r2SCAN with HSE06's shift gives amorphous 78SnO2–22HfO2 (mol%) (remark: a learned potential made the glass) a calculated Tauc band gap of 2.84 eV and a n(633 nm) of 2.059.
r2SCAN with HSE06's shift predicts that Ta2O5-SiO2-Nb2O5 glass (41.3 mol% SiO2 and 6.3 mol% Nb2O5, balance Ta2O5) (remark: a learned potential made the glass) has a calculated Tauc band gap of 4.69 eV and a n(633 nm) of 1.941.
r2SCAN with HSE06's shift predicts that SiO2-Na2O-MgO glass (19 mol% Na2O and 16.7 mol% MgO, balance SiO2) (remark: a learned potential made the glass) has a calculated Tauc band gap of 5.73 eV and a n(633 nm) of 1.512.
r2SCAN with HSE06's shift predicts that HfO2-Al2O3-La2O3-TiO2 glass (15.7 mol% Al2O3, 13.8 mol% TiO2 and 10.1 mol% La2O3, balance HfO2) (remark: a learned potential made the glass) has a calculated Tauc band gap of 4.34 eV and a n(633 nm) of 2.016.